Calculated properties

When Si: silicon with 1 O and 2 H added, and 1 Si removed, structure fec2b9 is calculated with PBEsol, the energy from the start is -1.26 eV.